First-principles data

r2SCAN gives an O atom (bonded to 2 In and 2 Zn; 3.15 Å from the defect) at an O vacancy holding one H (charge -1; as H on metal; the missing O was bonded to 4 In; nearest metals In at 1.7 Å, In at 2.4 Å, In at 2.5 Å, In at 2.5 Å and Zn at 2.8 Å) in a-In-Zn-O (cation ratio In:Zn = 2:1) (remark: not checked against measurements; a learned potential made the glass; it may ionize in a larger cell; metals trap two of the electrons, and in HSE06 such forms are almost never as stable as charge +1; includes a lasting rearrangement of the glass; without the cell's charged background, about 0.2 eV higher per unit of positive charge; with the core hole its sign may differ) an initial-state chemical shift of the O 1s binding energy from its mean in the defect-free film of 0.14 eV and an initial-state O 1s core-level binding energy shift relative to the same atom in the defect-free structure of 0.00 eV. r2SCAN predicts that N_Se in zinc(II) selenide (ZnSe) (q = -1) has a N displacement from the ideal lattice site of 0.00 angstrom. r2SCAN gives H interstitial at the As core of the perfect 60° dislocation in gallium(III) arsenide (GaAs) [F-43m] (Burgers vector 1/2⟨110⟩, line along ⟨110⟩, glide plane (111), core structure: glide set, with a 5/7 ring and a single period, one defect per 16.0 Å of line) (remark: not checked against measurements) a bulk defect level (+1/-1) above E_v of 0.70 eV. HISS + one-dimensional multiphonon theory with HSE06 coupling gives a B_C-H_i pair in diamond (carbon) (N↑ − N↓ equivalent to 1 μB at q = -1 and 0 μB at q = -2) (remark: the pair isn't bound at some charges; such values missed their lab check badly, and real capture can be far faster) an electron capture cross section by direct multiphonon emission at 300 K for the defect in charge state -1 of 1.9e-19 cm². r2SCAN predicts that Au_i in orthorhombic lead zirconium oxide (remark: this charge state isn't settled) has a net atomic charge of Au from Bader analysis, defect charge state +5 of 1.01 e and a net atomic charge of Au from Bader analysis, defect charge state -5 of -0.66 e. HSE06 on r2SCAN geometries gives an O atom (bonded to 2 In and 2 Ga at 1.84 to 2.48 Å) in amorphous oxide with a metal composition of In:Ga:Zn = 4:1:1 (quenched structure 7, no defects) (remark: such values missed their lab check; a learned potential made the glass) a NQCC C_Q for ¹⁷O of -3.89 MHz. PBEsol predicts that α-PbO2-structured TiO2 with 1 Ti replaced by Sc and 1 O replaced by Cl in a cell of 16 formula units (lowest-energy configuration found, zero stress) (remark: the same calculation in r2SCAN+rVV10 missed its lab check; the rutile cell can't hold a distortion that may lower it; these methods wrongly put other TiO2 phases below rutile; the α-PbO2-type cell's phonons weren't tested) has a ΔE vs. rutile of 0.0 meV per formula unit. DD-RSH-CAM + a hydrogenic model with r2SCAN's band mass gives Ag_i in Bi3SbTe6 [R-3m] (alloy with ordered site occupancies) (remark: a lower state may be missing; spin-orbit coupling matters here, and is left out; less sure for a partly filled d or f shell; this method missed its lab check) an ε(+/0) − E_v of 0.56 eV and an E_c − ε(+/0) of 0.00 eV. rev-vdW-DF2 gives Cl on N's site beside Cl on N's site in free-standing monolayer h-BN (remark: the same atoms are lower as another defect; the conduction band edge is a weakly bound state; such values missed their lab check) an E_c − ε(0/−) of 0.56 eV. PBEsol predicts that the band of the Hf-F stretch of F bonded to Hf and Mo (mixed with the Mo-F stretch of F bonded to Hf and Mo; the 2nd highest in wavenumber of 3 such; one mode per cell) at the reacting site after the step MoF6 → MoF5* + F* on pristine m-HfO2(-111) surface (1.3 nm² supercell) (remark: such values missed their lab check in r2SCAN+rVV10; other bonds also changed, which the equation doesn't show; the product may have lower forms) has a wave number (harmonic) of 452 cm⁻¹. HSE06 on r2SCAN geometries gives a Ga atom (bonded to 4 O at 1.82 to 1.87 Å) in amorphous oxide with a metal composition of In:Ga:Zn = 3:2:1 (quenched structure 5, no defects) (remark: such values missed their lab check; a learned potential made the glass) a ⁷¹Ga QCC (C_Q) of 12.8 MHz. HSE06 on r2SCAN geometries predicts that a Zn atom (bonded to 5 O at 2.00 to 2.10 Å) in a-Ga-Zn-O (cation ratio Ga:Zn = 1:2) (quenched structure 3, no defects) (remark: such values missed their lab check; a learned potential made the glass) has a ⁶⁷Zn quadrupolar coupling constant C_Q of 19.8 MHz. HSE06 ΔSCF gives a Si atom (bonded to 3 O at 1.61 to 1.65 Å and 1 Si at 2.49 Å; 1.2 Å from the defect's centre; 5.6 Å into the amorphous SiO2 from the other interface) at an O vacancy (charge 0; 5.2 Å into the amorphous SiO2 from the interface) in a stack of structural model 2 of SiO2 on (001)-oriented Si (remark: atoms' shifts narrowly missed their lab check; one small model of the interface; the frozen core made Si's shifts 12% too large in test molecules) a Si 2p chemical shift relative to the same atom in the absence of the defect of -0.61 eV. harmonic transition-state theory on r2SCAN+rVV10//rev-vdW-DF2 gives MoOF4(ads) → MoOF3(ads) + F(ads) on Mo(110) at a Si precoverage of 10.7 nm⁻² (1.12 nm² surface supercell) (remark: the same calculation in rev-vdW-DF2 missed its lab check on clean surfaces' barriers; may be too fast, as any rise to the separated fragments isn't counted) a log10 k_f(200 °C) in s⁻¹ of 10.3, a log10 k_f(300 °C) in s⁻¹ of 10.6, a log10 k_f(400 °C) in s⁻¹ of 10.8 and a log10 γ at 300 °C, γ = reaction probability per gas-surface collision of 0.0. PBEsol predicts that the polar Pca2₁ phase of ZrO2 with 6.25 cat.% Sr and 12.5 cat.% Ta (zero stress, single Zr26Ta4Sr2O64 SQS, single domain, axis 1 ∥ long axis, axis 3 ∥ P (fluorite reference)) (remark: not checked against measurements) has an elastic constant C11 of 311 GPa, an elastic constant C22 of 352 GPa, an elastic constant C33 of 361 GPa, an elastic constant C23 of 127 GPa, an elastic constant C13 of 106 GPa and an elastic constant C12 of 127 GPa. PBEsol gives interstitial Ca in ZrSiO4 [I41/amd] (in the lowest form on its migration path) (remark: not checked against measurements) a ΔV_rel (q = +2, E_F = E_V) of 16.0 Å^3 and a relaxation volume in charge state +2 with the Fermi level at the conduction band minimum of 24.2 Å^3.